Computed values

In experiments on unstrained CdCl2 (R-3m), the refractive index is 1.85 (at 589 nm, middle principal value). We ran PBE+D3(BJ) on CdCl2 [R-3m] (+4.5% biaxial strain in the (0001) plane) and found that its lowest q = 0 optical phonon frequency ν_opt (minus sign if imaginary) is 126.4 cm⁻¹, its orientationally averaged electronic relative permittivity ε_r,∞ is 3.475, its n_∞ (orientational average) is 1.864 and its double refraction (n_e − n_o) is -0.191.
When orthorhombic CsAlBrF₂ [Imm2, no. 44] is calculated with PET-MAD-S 1.6 (machine-learned potential), the lowest q = 0 optical phonon frequency ν_opt (minus sign if imaginary) is 16.77 cm⁻¹.
We ran PBEsol+U on cubic Ba₂TiPbO₆ [Fm-3m, no. 225] and found that its lowest q = 0 optical phonon frequency ν_opt (minus sign if imaginary) is -44.01 cm⁻¹.
When rhombohedral YAlN₂ [R-3m, no. 166] is calculated with GGA-PBEsol, the lowest q = 0 optical phonon frequency ν_opt (minus sign if imaginary) is 179.9 cm⁻¹.
When monoclinic Mn₃NiSb₃As₅ [Pm, no. 6] is calculated with PET-OMat-S (machine-learned potential) (remark: not the ground state), the lowest q = 0 optical phonon frequency ν_opt (minus sign if imaginary) is 54.88 cm⁻¹.
When a 2D sheet of BN (+0.8% biaxial strain in its plane) is calculated with GFN1-xTB (tight binding), the lowest q = 0 optical phonon frequency ν_opt (minus sign if imaginary) is 702.2 cm⁻¹.
When hexagonal AgNiAl₂ [P-6m2, no. 187] is calculated with PET-OMat-S (machine-learned potential), the lowest q = 0 optical phonon frequency ν_opt (minus sign if imaginary) is 68.72 cm⁻¹.
When tetragonal ordered Sn₀.₁₂₅Si₀.₃₇₅Ge₀.₅ [P-4m2, no. 115] (+1.6% uniaxial strain along [001]) is calculated with PET-MAD-S 1.6 (machine-learned potential), the lowest q = 0 optical phonon frequency ν_opt (minus sign if imaginary) is 63.41 cm⁻¹.